| crystal | space group | system | functional | remark | result |
|---|---|---|---|---|---|
| Si | Fd-3m, cubic | under (111)[1-10] shear, all other stress components relaxed | DFT (r2SCAN) | - | stiffness of the softest long-wavelength acoustic wave (at 24.5% shear strain) 9.1 GPa |
| a-InGaZnO (In:Ga:Zn = 1:3:2) | - | Zn atom (bonded to 5 O at 1.93 to 2.47 Å), quenched, defect-free, sample ID 3 | r2SCAN with semicore states | such values missed their lab check; a learned potential made the glass | quadrupole coupling C_Q of ⁶⁷Zn 22.6 MHz |